We ran PET-OMat-S (machine-learned potential) on Ti5V3Al2N6 [P3m1] and found that its formation energy per atom is -1.31 eV/atom.
We ran MACE-MPA-0 (machine-learned potential) on the (010) face of orthorhombic hafnium zirconium titanium nitride (Hf₂ZrTiN₂) [Amm2] (3.7 Å film) and found that its surface energy σ is 2.07 J/m².
When As substituting for N in AcZn2PN4 [I-42m] (1 in 16) is calculated with MACE-MPA-0 (machine-learned potential), the energy of substitution is 2.37 eV.
We ran DFT-HSE06 on tetragonal cesium potassium sodium selenide (CsKNa₂Se₂) [P4mm] and found that its electron effective mass is 0.27 mₑ.
We ran vdW-DF on a (110) film of Ti4IrCu (about 8 Å thick) and found that its density of electronic states g(E) within roughly 0.2 eV on either side of the Fermi level is 1.079 states/eV per atom.
When a substitutional Hf impurity at the La site (site 2 of 2) in alpha-La₂W₂O₉ (1 in 4) is calculated with r²SCANh, the calculated maximum bandgap in the neighbourhood of the Fermi energy is 3.258 eV, the calculated occupied-unoccupied gap is 1.216 eV, the total spin moment per cell is 1 μB and the largest on-site spin moment is 0.660 μB.
We ran EV93 on a neutral vacant Zr site in a sheet of ZrTe₃ (zirconium tritelluride) (32-atom cell) and found that its calculated occupied-unoccupied gap is 0.000 eV.
We ran DFT-HSE06 on tetragonal Mg-Sc-Ni compound Mg₃ScNi₄ [P4/mmm] (remark: doubtful: it includes the strain energy of another functional's geometry) and found that its formation energy per atom is -0.25 eV/atom.
We ran DFT-r2SCAN on a neutral Ba vacancy (19-fold site) in BaCoO3 [R-3m] (30-atom cell, from the pure elements) and found that its formation enthalpy is 8.35 eV.
We ran SevenNet-0 (machine-learned potential) on a substitutional Ag impurity at the Au site in tetragonal Zr-Au-Al compound Zr₂AuAl₂ [P4/mbm] (1 in 8) and found that its energy of substitution is 0.89 eV.
When neutral interstitial Pt in tetragonal Ba-Pt-Al compound BaPt₂Al₂ [P4/nmm] (30-atom cell, from the pure elements) is calculated with OFR2 (remark: doubtful: it includes the strain energy of another functional's geometry), the formation enthalpy is 0.19 eV.
We ran PET-OMat-S (machine-learned potential) on triclinic Mn₂FePtNi₄Pd₄ [P1] and found that its atomic volume is 13.4 Å³/atom.
When the (110) surface of AlY [Pm-3m] (7.6 Å film) is calculated with DFT (LDA), the density of electronic states g(E) within roughly 0.2 eV on either side of the Fermi level is 1.113 states/eV per atom.
When Pb substituting for Bi in Bi2Sb2SeTe5 [C2/m] (1 in 6) is calculated with rev-vdW-DF2 (remark: doubtful: it includes the strain energy of another functional's geometry), the energy of substitution is 0.16 eV.
When a substitutional In impurity at the Nb site in monoclinic CeNbO₄ (cerium niobate) [C2/c] (1 in 4) is calculated with HISS, the total spin moment per cell is 2 μB and the largest on-site spin moment is 0.711 μB.
When monoclinic BaPtO₃ (barium platinate) [C2/m] is calculated with DFT-PBEsol, the calculated E_gap is 1.75 eV.